Calculated properties

[PBEsol] α-cristobalite SiO2(101) surface with 4.9 single silanol groups per nm², band of the torsion of OH bonded to Hf (the higher in wavenumber of 2 such; one mode per cell) at the reacting site before the step O-HfCl(OH)2* + H2O → O-Hf(OH)3* + HCl (earlier: HfCl4 binds at O-H and loses Cl as HCl, then H2O replaces the grafted group's Cl with OH, releasing HCl (twice)), in-plane cell area of 1.6 nm² (remark: not checked against measurements; less sure, as it couples to atoms that were held; rough, from few k-points): IR intensity per cell summed over both in-plane directions = 36 km/mol